| crystal | space group | theory | second-order elastic constant C44 [GPa] | VRH Poisson's ratio | longitudinal wave velocity of the polycrystalline aggregate [km s⁻¹] | polycrystalline transverse sound velocity [km s⁻¹] | elastic Debye temperature θ_D [K] |
|---|---|---|---|---|---|---|---|
| TaSiNi12Ga2 | I4/mmm | MACE-MPA-0 (machine-learned potential) | 121.9 | 0.309 | 5.655 | 2.972 | 437.9 |
| Hf4ZrFe5 | P4/mmm | MACE-MPA-0 (machine-learned potential) | 67.80 | 0.271 | 4.639 | 2.601 | 345.6 |